With PBE0-D3(BJ) on r2SCAN+rVV10 geometries, we obtain for the reaction Si-CH3 + HCl → Si-Cl + CH4 of one molecule with one Si-CH3 bond in organosilicate glass (SiCOH) with two methyl groups to three Si (modelled as Si27C18O45H54) (at one 1.85 Å bond picked as typical, with the attacked Si bonded to 3 O and 1 C, and the leaving C to 3 H and 1 Si at angles of 108°, 112° and 113° to the bond) (remark: the same calculation in r2SCAN+rVV10 missed its lab check on reaction energies; the glass is a bond-switching model) an E_products − E_reactants (free molecule and empty glass as reactants, byproduct removed to the gas phase) of -1.03 eV.
Calculations on O vacancy close to the Al₀.₂₅Ga₀.₇₅N(0001)/Al₂O₃ interface (2.7 Å into the amorphous Al2O3 from interface 1, the Ga face, (0001), of Al0.25Ga0.75N against Al2O3, total charge +1, reaction: H in the O vacancy → the vacancy + H on a nearby anion) with hybrid DFT (HSE06) (remark: one path at one site in one model; not checked against measurements) yield a forward reaction barrier of 2.35 eV, a barrier height for the reverse reaction of 0.28 eV and an energy difference between final and initial states, E_f − Ei of 2.06 eV.
With transition-state theory on rev-vdW-DF2//r2SCAN+rVV10, we obtain for the reaction O-Si(nPr)Cl2* + H2O → O-Si(nPr)Cl(OH)* + HCl (co-reactant's ligand exchange; following O-H* + Si(nPr)Cl3 → O-Si(nPr)Cl2* + HCl; the grafted Si is bonded to one O of the surface) on amorphous SiO₂ with 4.1 OH groups per square nanometer (1.45 nm² cell) (remark: r2SCAN+rVV10 missed its lab check on barriers; a lower path may exist; one patch of a glass that a learned potential made) a log10(rate/s⁻¹) per free site from the gas at 1 Torr, 100 °C of -3.8, a log10(rate/s⁻¹) per free site from the gas at 1 Torr, 200 °C of -2.8, a log10(rate/s⁻¹) per free site from the gas at 1 Torr, 300 °C of -2.1, a log10(rate/s⁻¹) per free site from the gas at 1 Torr, 400 °C of -1.6, a log10 of the rate constant in s⁻¹ from the adsorbed state at 100 °C of 1.0 and a log10 of the rate constant in s⁻¹ from the adsorbed state at 200 °C of 3.3.
Calculations on oxygen vacancy (V_O) close to the interface between amorphous ZrO₂ and amorphous Al₂O₃ (1.7 Å into the amorphous ZrO2 from interface 2, at a site bonded to 1 Al + 2 Zr) with DFT (r2SCAN) (remark: one site in one model; one charge is only metastable; the glass itself may hold the carrier; includes a wider rearrangement of the stack; the carrier is trapped on other atoms nearby; not converged with the cell's size; the same calculation in HSE06 missed its lab check) yield a thermodynamic transition level ε(+1/0) relative to the valence band maximum of amorphous ZrO₂ of 4.15 eV.